{"formula": "AlN (wurtzite), Ca content 16.7% and Hf content 16.7% of cation sites", "case": "(0001) thin film under +3% biaxial strain, one quasirandom Al32Ca8Hf8N48 supercell, monodomain state", "xc": "PBEsol", "remark": "the same calculation in r2SCAN+rVV10 missed its lab check", "piezoelectric constant d33,f of a clamped film (along its normal) [pm/V]": 18.50}